Computed values

Formula; Symmetry; System; Theory; Remark; Result
amorphous In-Ga-Zn oxide (In:Ga:Zn = 2:2:1); -; "Ga atom (bonded to 4 O; 3.14 Å from the defect) at interstitial H (charge +1; as a hydroxyl; nearest metals Ga at 2.4 Å, Ga at 2.4 Å, In at 2.9 Å, In at 3.1 Å and Ga at 3.1 Å)"; HSE06 on r2SCAN geometries; "such values missed their lab check; a learned potential made the glass"; quadrupole coupling C_Q of ⁷¹Ga 18.7 MHz
gas-phase dissociative ionization e⁻ + tBuSH → CH3C(CH2)(CH3)SH⁺ (rearranged) + H + 2 e⁻; -; parent molecule: tert-butanethiol; CCSD(T)//ωB97X-D3(BJ); not checked against measurements; thermochemical threshold energy at 0 K 10.52 eV
trigonal Te; -; Li at an interstitial site, chemical potentials referenced to the elemental phases; rev-vdW-DF2 with HSE06 band edges; "an unsure finite-size correction; a lower state may be missing; not checked against measurements"; "formation energy with Fermi level in mid gap -0.99 eV; most stable charge with Fermi level in mid gap 1 e"
Nb; Im-3m; dissolved Cu; RPBE on r2SCAN geometries; the same calculation in r2SCAN missed its lab check on differences between solutes; equilibrium activation energy of diffusion by vacancies, from its most stable site 3.27 eV